Simulation summary

rhombohedral PdPt$_{2}$Sb$_{2}$ (R$\bar{3}$m) by r²SCAN => mean density of states in a window of roughly ±0.2 eV centred on E$_{F}$ 0.355 states/eV per atom
CaCd2GeSi (I4mm) by MACE-MPA-0 (machine-learned potential) => incompressibility 50 GPa
rhombohedral Mg$_{6}$ZnS$_{2}$Se$_{5}$ (R3m) by PET-OMAD-S (machine-learned potential) => lowest zone-center optical phonon frequency (negative if imaginary) 23.63 cm⁻¹
rhombohedral Bi$_{2}$Ga$_{2}$STe$_{5}$ (R3m) by r²SCAN+rVV10 => mean density of states in a window of roughly ±0.2 eV centred on E$_{F}$ 0.133 states/eV per atom
monoclinic Cr$_{2}$AlGaS$_{6}$ (Cm) by DD-r²SCANH => calculated bandgap energy 2.1 eV
cubic LiAg$_{3}$TiS$_{4}$ (P$\bar{4}$3m) by PBEsol => formation energy from the elements -0.7 eV/atom
Mg3BN3 (P63/m) by PET-OMAD-S (machine-learned potential) (remark: without LO-TO splitting) => highest phonon wavenumber at q = 0 (without LO–TO splitting) 1012 cm⁻¹
cubic Y$_{2}$CuAl (Fm$\bar{3}$m) by r²SCAN => formation energy from the elements -0.3 eV/atom